At the r²SCAN+rVV10 level, LaAcAg2P4 in Cm shows a calculated density of 6.79 g/cm³, an energy relative to the most stable decomposition products of 57 meV atom⁻¹, a cohesive energy (E_coh) of 4.47 eV/atom and an electronic density of states at the Fermi level N(EF) of 0.14 per eV per atom.